Simulation summary

HSE gives a V_{Mg} center in monoclinic Mg2CdSe3 (magnesium cadmium selenide) (space group Cc, No. 9) (4a (0, 0.08, 0)) (remark: further charges may be stable) a (2+/0) transition level above the valence band of 0.87 eV, a (2+/0) transition level below the conduction band of 2.02 eV, a (0/2-) transition level above the valence band of 1.31 eV and a (0/2-) transition level below the conduction band of 1.58 eV.

HSE gives the In_{Ga}–V_{Ga} pair in wurtzite gallium nitride (remark: In_Ga–v_Ga can rearrange into a lower defect) an acceptor ionization energy (0/-) of 1.36 eV, a (0/-) acceptor level below the conduction band of 1.83 eV, a (-/2-) double acceptor level above the valence band of 1.85 eV, a (-/2-) double acceptor level below the conduction band of 1.35 eV, a (2-/3-) triple acceptor level above the valence band of 2.24 eV and a (2-/3-) triple acceptor level below the conduction band of 0.96 eV.